crystal, symmetry, method, DOS at E_F [per eV per atom]
CaRu4Si2, Cmmm, r²SCAN, 0.31
NiIr, "Pnma, No. 62", r²SCAN, 1.17
ZnSiAs2, "R3m, No. 160", r²SCAN, 0.094
Ba2Pd4BiSb3, "P-4m2, No. 115", r2SCAN+rVV10, 0.46